monoclinic Pb6TeS2Se3 (space group Cm) | revTPSS | energy of mixing from Pb2SSe and Pb2TeSe in the Cm structure: 5.546 meV/atom